Simulation summary

compound & space group & method & remark & result \\
\hline
Zr2VCo3 & R-3m & PET-OMat-S (machine-learned potential) & - & G$_{H}$ 70.49 GPa; Hill-averaged Young's modulus 184.8 GPa; elastic constant C$_{11}$ 274.9 GPa; elastic constant C$_{12}$ 81.62 GPa; elastic constant C$_{13}$ 120.3 GPa; elastic constant C$_{33}$ 272.6 GPa \\
H$_{4}$NF & P$\bar{4}$3m, No. 215 & vdW-DF3-opt2 & - & G$_{H}$ 24.95 GPa; Hill-averaged Young's modulus 64.63 GPa; elastic constant C$_{11}$ 91.32 GPa; elastic constant C$_{12}$ 33.31 GPa; elastic constant C$_{44}$ 22.55 GPa; Poisson's ratio ν$_{H}$ in the Hill approximation 0.295 \\
Au$_{7}$Pd$_{2}$ & P$\bar{3}$1m, No. 162 & EAM (force field) & - & G$_{H}$ 31.96 GPa; Hill-averaged Young's modulus 90.30 GPa; elastic constant C$_{11}$ 225.1 GPa; elastic constant C$_{12}$ 150.2 GPa; elastic constant C$_{13}$ 140.4 GPa; elastic constant C$_{33}$ 238.3 GPa \\
CoMg$_{4}$ & C2/c, No. 15 & EAM (force field) & doubtful: it relaxed to a cell whose proportions differ from the given one's by over 8% & G$_{H}$ 11.35 GPa; Hill-averaged Young's modulus 31.37 GPa; Poisson's ratio ν$_{H}$ in the Hill approximation 0.382; longitudinal sound velocity v$_{l}$ (polycrystalline) 4.897 km s⁻¹; transverse elastic wave velocity in the polycrystal 2.138 km s⁻¹; Debye temperature derived from elastic moduli 261.0 K \\
PbBa$_{2}$F$_{6}$ & Immm, No. 71 & PET-MAD-S 1.6 (machine-learned potential) & - & G$_{H}$ 25.74 GPa; Hill-averaged Young's modulus 68.37 GPa; Poisson's ratio ν$_{H}$ in the Hill approximation 0.328; longitudinal sound velocity v$_{l}$ (polycrystalline) 4.168 km s⁻¹; transverse elastic wave velocity in the polycrystal 2.109 km s⁻¹; Debye temperature derived from elastic moduli 263.8 K \\
NiBa$_{2}$B$_{2}$O$_{6}$ & C2/m, No. 12 & SevenNet-l3i5 (machine-learned potential) & - & G$_{H}$ 33.73 GPa; Hill-averaged Young's modulus 87.21 GPa; Poisson's ratio ν$_{H}$ in the Hill approximation 0.293; longitudinal sound velocity v$_{l}$ (polycrystalline) 4.710 km s⁻¹; transverse elastic wave velocity in the polycrystal 2.550 km s⁻¹; Debye temperature derived from elastic moduli 359.2 K \\
CdZn3S3Te & Cm & DFT (PBEsol) & - & G$_{H}$ 24.29 GPa; Hill-averaged Young's modulus 64.36 GPa; Poisson's ratio ν$_{H}$ in the Hill approximation 0.325; longitudinal sound velocity v$_{l}$ (polycrystalline) 4.370 km s⁻¹; transverse elastic wave velocity in the polycrystal 2.225 km s⁻¹ \\
GaIn$_{2}$AsSb$_{2}$ & I$\bar{4}$m2, No. 119 & MACE-MPA-0 (machine-learned potential) & - & G$_{H}$ 20.96 GPa; Hill-averaged Young's modulus 54.58 GPa; elastic constant C$_{11}$ 79.61 GPa; elastic constant C$_{12}$ 19.10 GPa; elastic constant C$_{13}$ 38.12 GPa; elastic constant C$_{33}$ 64.68 GPa \\